crystal & system & theory & remark & shortest bond length Cl-Y (to the surface) [Å] & longest bond length Cl-Y (to the surface) [Å] & height above the adsorbate-free surface's top heavy atom [Å] \\
\hline
surface-hydroxylated bixbyite-structured Y$_2$O$_3$(111) bearing 3.1 bridge-bonded OH per nm² & Cl atom (bonded to 3 Y of the surface) of reacted HfCl4 (split into Cl3Hf (on O and Y) and Cl (on Y)), adsorption density 0.52 nm⁻² & r2SCAN+rVV10 & other products may be lower & 2.92 & 3.04 & 0.4 \\